DFT results

crystal  symmetry  case  functional  remark  result
YScPt(101̄0) surface  P6̄2m  d_slab = 18.3 Å  r²SCAN+SOC  -  calculated band gap 0.00 eV
CaLa₂ZrO₆(101̄0) surface  R3̄  d_slab = 5.2 Å  HSE06 hybrid DFT  -  calculated smallest direct gap 4.058 eV
Cu2SiTe4  I-42m  -  r2SCAN meta-GGA  -  lattice constant a 5.927 Å; lattice constant c 11.04 Å
Al₆P₃As₂Sb  Pm  lead atom occupying an aluminum lattice site (site 6 of 6), on 1 of 12 sublattice sites  DFT (PBEsol)  doubtful  net spin moment of the cell 0.333 μB; largest spin moment on one atom 0.036 μB
Ir₃InAl₂  P4/mmm  neutral vacant iridium site (8-fold site), 24 atoms per supercell, pure elements as reference  DFT (PBEsol)  -  formation energy 1.81 eV
Sr2Rh4PdSb3  P-4m2  neutral Sr vacancy, 30-atom cell  HSE06 hybrid DFT  -  density of states within about 0.4 eV of the Fermi level 0.546 states/eV per atom
RbO₄Br  Pnma  neutral vacant bromine site, simulation box of 48 atoms  MS0  -  net spin moment of the cell 3.001 μB; largest spin moment on one atom 0.699 μB
CrWOs₆  P3̄m1  -  MACE-MPA-0 (machine-learned potential)  -  formation energy -0.03 eV per atom
EuRu₂As₂  -  (101) surface slab, ≈8 Å thick, As → Si substitution at the outermost As sites  DFT (PBEsol)  -  density of states within about 0.2 eV of the Fermi level 1.325 states/eV per atom; spin polarisation near the Fermi level 65.89 %; largest spin moment on one atom 6.764 μB
Hf₃Pd₂NiGaAl₂(010) surface  Amm2  d_slab = 18.2 Å  PET-OMat-S (machine-learned potential)  -  surface energy 1.80 J/m²
AlGa₃Te₂SSe  Cm  -  r²SCAN+D3(BJ)  -  mean electron effective mass 0.37 electron masses
MgY₂S₄  Cmc2₁  neutral yttrium on the magnesium site, 28 atoms per supercell, pure elements as reference  HSE06 hybrid DFT  doubtful: it includes the strain energy of another functional's geometry  formation energy -1.22 eV
GeSi13  R3  Sn substituting for Si (site 2 of 5), 1 in 39  HSE06 hybrid DFT  doubtful: the cell isn't fully relaxed  calculated widest gap near the Fermi level 1.102 eV; calculated gap between filled and empty levels 1.102 eV
Zr₆CN₂(101̄0) surface  P3̄1m  d_slab = 19.6 Å  r²SCAN+SOC  -  density of states within about 0.2 eV of the Fermi level 0.888 states/eV per atom
Al₂NP(110) surface  Pmc2₁  d_slab = 6.0 Å  HSE06 hybrid DFT  -  mean distance to the nearest neighbour 1.928 Å; distance between the film's outermost nuclei 4.939 Å; shortest distance between two atoms 1.777 Å
RhCo₃Pt(112̄0) surface  R3m  d_slab = 6.5 Å  r2SCAN meta-GGA  -  mean distance to the nearest neighbour 2.415 Å; distance between the film's outermost nuclei 5.400 Å; shortest distance between two atoms 2.278 Å